Calculated properties

* adsorbed Br2 on clean RuAl(110), coverage 1.00 per nm², reacted: split into 2 × Br (on Ru), 1 Br-Br bond opened: r²SCAN+rVV10 shortest bond from adsorbate Br to surface Ru 2.54 Å
* SiBr4 adsorbate on the clean (0001) surface of ruthenium, associative (non-dissociative) adsorption at 0.99 nm⁻²: r²SCAN+rVV10 (remark: at best metastable, as a reacted form is lower in r2SCAN+rVV10) shortest bond from adsorbate Br to surface Ru 2.62 Å, largest change in Br-Si bond length on adsorption 0.089 Å